First-principles data

When a free-standing (101) slab of tetragonal (P42/nmc) Hf0.5Zr0.5O2 with 6 cation layers (indexed on a 3.6 × 3.6 × 5.2 Å cell, Hf and Zr in alternate planes, 1×2 cell, bare, doped with 2 La for Hf and 1 O vacancy per 90 Å² cell, dopants in the second cation layer at the face with the lower vacuum level before doping) is calculated with r²SCAN+rVV10 (remark: this method missed its lab check; the doped film is only metastable with the dopants in the middle), the segregation energy from the film's middle (negative if favorable) is -0.609 eV per La.